α-bismuth telluride, Rh-for-Bi substitution (RhBi) by DD-RSH-CAM → distance between Rh and its nearest neighbor Te in the 0 charge state 2.68 Å, off-centre displacement of the Rh atom at charge 0 0.35 Å